Task: estimate the RPBE//rev-vdW-DF2 result for scission of surface-bound CHCHCH into surface-bound C2H2 and CH on Mo(110).
Answer: activation energy from the adsorbed reactant 0.16 eV

Q: What does transition-state theory on PBEsol with r²SCAN+rVV10's prefactor give for one Ir atom adsorbed on the Cu(110) slab with an applied equibiaxial tensile strain of 3% (remark: not checked against measurements; the adatom is metastable, as it's lower once it enters or rearranges the surface; the prefactor is assumed, and may be tenfold off)?
A: The Γex per path for adatom exchange with a surface atom at 25 °C is 4.4e+06 s⁻¹, the Γex per path for adatom exchange with a surface atom at 100 °C is 6e+07 s⁻¹, the Γex per path for adatom exchange with a surface atom at 250 °C is 1.2e+09 s⁻¹ and the Γex per path for adatom exchange with a surface atom at 400 °C is 6.2e+09 s⁻¹.

Task: estimate the r²SCAN result for a substitutional fluorine impurity (F_O) in amorphous In-Ga-Zn-O of composition In:Ga:Zn = 10:1:1 (remark: a learned potential made the glass; not checked against measurements).
Answer: site-to-site standard deviation of the oxygen vacancy filling energy (from ½F2, charge +2 → +1, EF at the conduction band minimum) 0.40 eV

Q: What does scalar-relativistic r²SCAN give for the Be + N system (two neutral atoms in free space) (lowest electronic state found)?
A: The energy separation of the two lowest-lying electronic configurations found at an internuclear distance of 1.2 Å is 0.38 eV and the energy separation of the two lowest-lying electronic configurations found at an internuclear distance of 1.3 Å is 0.29 eV.

Q: What does rev-vdW-DF2//r²SCAN+rVV10 give for SiH(NMe2)3 adsorbed on bare Si(100), with buckled dimers (p(2×2)) (coverage 0.85 per nm², reacted: split into SiC4H13N2 (on Si) and C2H6N (on Si), 1 Si-N bond opened) (remark: the same calculation in r2SCAN+rVV10 missed its lab check; other products may be lower)?
A: The reactive adsorption energy from the gas (negative if exothermic) is -3.02 eV.

Task: estimate the LAK on r²SCAN geometries result for an In atom (bonded to 6 O; 3.76 Å from the defect) at interstitial H (charge -1; as H on metal; nearest metals In at 1.8 Å, In at 2.2 Å, Ga at 2.3 Å, In at 2.6 Å and Ga at 3.5 Å) in amorphous In-Ga-O with In:Ga = 2:1 (remark: such values missed their lab check, which had only other elements; a learned potential made the glass; usually not the lowest form at this charge).
Answer: ¹¹⁵In quadrupole coupling C_Q (eQV_zz/h) 278 MHz

Q: What does HSE give for t-phase (P42/nmc) Hf0.25Zr0.75O2 with an uncompensated O-vacancy concentration of 4.69% of O sites (stress-free, one quasi-random Zr24Hf8O61 cell) (remark: not checked against measurements)?
A: The smallest of the three pseudocubic lattice parameters is 5.060 Å, the middle pseudocubic lattice parameter is 5.067 Å and the largest pseudocubic lattice parameter is 5.180 Å.

Task: estimate the RPBE result for diffusion of the Si self-interstitial along the (131) twin boundary in C54 TiSi2 (with a the shortest axis and c the longest) (remark: not checked against measurements).
Answer: energy barrier to migration along [10-1] 0.55 eV, in-plane migration barrier perpendicular to [10-1] 0.55 eV, minimum migration barrier over directions, relative to the bulk value 0.47 eV and migration barrier in the easiest direction minus the bulk's, plus the segregation energy 0.22 eV